Calculated properties

With SevenNet-0 (machine-learned potential), we obtain for Hf3ZrN4 (Cmmm) (+2% biaxial strain in the (001) plane, other dimensions held) a strain-induced change in total energy of 17.00 meV per atom and a mean biaxial stress (tension positive) of 11.04 GPa. Calculations on HfZr (P-6m2) (+2% biaxial strain in the (0001) plane) with DFT-PBEsol (remark: doubtful) yield a strain-induced change in total energy of 10.01 meV per atom. Calculations on zinc-blende AlAs (F-43m) (+1.5% shear strain between [001] and [110]) with GFN1-xTB (tight binding) yield a strain-induced change in total energy of 0.568 meV per atom and a shearing stress (τ) of 0.569 GPa. Calculations on WTi3O8 (#21) (+3% biaxial strain in (010), no Poisson relaxation) with SevenNet-l3i5 (machine-learned potential) yield a strain-induced change in total energy of 26.64 meV per atom and a mean biaxial stress (tension positive) of 10.78 GPa. Calculations on BaSrZr2O6 (Amm2) (-0.75% uniaxial strain along [010]) with rigid-ion Morse (force field) (remark: doubtful) yield a strain-induced change in total energy of 0.589 meV per atom and a stress along the uniaxial loading direction (positive for tension) of -1.728 GPa. With PET-OMAD-S (machine-learned potential), we obtain for HfTa2Nb2C5 (#44) ((001) biaxial strain, ε = +3%) a strain-induced change in total energy of 31.16 meV per atom and a mean biaxial stress (tension positive) of 14.66 GPa. With DFT (LDA), we obtain for h-BN (#194) ((0001) biaxial strain, ε = -0.75%) a strain-induced change in total energy of 4.081 meV per atom and a mean biaxial stress (tension positive) of -9.064 GPa. With MACE-MPA-0 (machine-learned potential), we obtain for Pd5CdAs (P4/mmm) (-0.75% uniaxial strain along [001]) a strain-induced change in total energy of 0.339 meV per atom and a stress along the uniaxial loading direction (positive for tension) of -0.861 GPa. With PET-OMat-S (machine-learned potential), we obtain for SrNaIn2 (#225) (-2.4% axial strain in the [110] direction) a strain-induced change in total energy of 1.479 meV per atom and a stress along the uniaxial loading direction (positive for tension) of -0.630 GPa. With Tersoff (force field), we obtain for GeSi3 (#115) ((100) biaxial strain, ε = +1.5%) a strain-induced change in total energy of 5.485 meV per atom and a mean biaxial stress (tension positive) of 2.775 GPa. Calculations on A-type Lu2O3 ((0001) biaxial strain, ε = +0.75%) with PBE+D3 yield a strain-induced change in total energy of 1.273 meV per atom and a mean biaxial stress (tension positive) of 2.100 GPa. With DFT-PBE, we obtain for a nanosheet of Bi2Br3I3 (uniaxial strain εyy = +1.2%, y in-plane and ⊥ shortest lattice vector) a strain-induced change in total energy of 0.237 meV per atom and a 2D uniaxial stress σ (positive in tension) of 0.107 N/m. Calculations on 1T-HfS2 ((0001) biaxial strain, ε = -1%) with DFT (LDA) yield a strain-induced change in total energy of 2.662 meV per atom and a mean biaxial stress (tension positive) of -1.857 GPa. With DFT (LDA), we obtain for CdZnO2 (#156) ((0001) biaxial strain, ε = +2.25%) a strain-induced change in total energy of 5.812 meV per atom and a mean biaxial stress (tension positive) of 3.182 GPa. With MACE-MPA-0 (machine-learned potential), we obtain for cinnabar-type HgSe (#152) ((10-10) biaxial strain, ε = +3%) a strain-induced change in total energy of 1.517 meV per atom and a mean biaxial stress (tension positive) of 0.365 GPa. Calculations on CdZn3S3Se (#156) ((0001) biaxial strain, ε = +4.5%) with vdW-DF yield a strain-induced change in total energy of 27.99 meV per atom and a mean biaxial stress (tension positive) of 3.805 GPa. Calculations on TaNbP2 (#44) ((100) biaxial strain, ε = +2%) with DFT-PBEsol yield a strain-induced change in total energy of 12.49 meV per atom and a mean biaxial stress (tension positive) of 6.278 GPa. With PBE+D3(BJ), we obtain for Mo2S3Se (#31) ((010) biaxial strain, ε = -1.5%) a strain-induced change in total energy of 7.274 meV per atom and a mean biaxial stress (tension positive) of -4.225 GPa. With PET-OMat-S (machine-learned potential), we obtain for Fe5Ni (Cmmm) (+2.25% shear strain between [100] and [010]) a strain-induced change in total energy of 0.742 meV per atom and a shearing stress (τ) of 0.934 GPa. With rigid-ion Morse (force field), we obtain for B1 ZnO ((001) biaxial strain, ε = +0.8%) a strain-induced change in total energy of 1.232 meV per atom and a mean biaxial stress (tension positive) of 2.664 GPa. With PET-OMat-S (machine-learned potential), we obtain for HgZnSSe (#160) (+3% biaxial strain in (0001), no Poisson relaxation) a strain-induced change in total energy of 15.86 meV per atom and a mean biaxial stress (tension positive) of 3.116 GPa. With DFT-PBEsol, we obtain for Hf2TiGeO8 (Cm) (-0.5% biaxial strain in the (001) plane) a strain-induced change in total energy of 0.705 meV per atom and a mean biaxial stress (tension positive) of -1.557 GPa. Calculations on CdZnTe2 (#8) ((001) biaxial strain, ε = -1.5%) with bond-order (force field) yield a strain-induced change in total energy of 2.805 meV per atom and a mean biaxial stress (tension positive) of -1.009 GPa. Calculations on Y6ScInN8 (#10) ((001) biaxial strain, ε = +0.5%) with PET-OMat-S (machine-learned potential) yield a strain-induced change in total energy of 0.781 meV per atom and a mean biaxial stress (tension positive) of 1.758 GPa.